First-principles data

Ru(CH3NC(CH3)NCH2)(Me-amd)(CO)2 adsorbed on Ru(10-15), Me-amd: N,N'-dimethylacetamidinate by rev-vdW-DF2 (remark: some starts fell apart, so it may be short-lived) -> longest Ru-N bond length in the adsorbate 2.22 Å, longest Ru-C bond length in the adsorbate 2.04 Å, longest C-O bond length in the adsorbate 1.26 Å